Calculated properties

When D019 SnV$_{3}$ is calculated with DFT (PBEsol), the density of electronic states g(E) within roughly 0.2 eV on either side of the Fermi level is 1.343 states/eV per atom.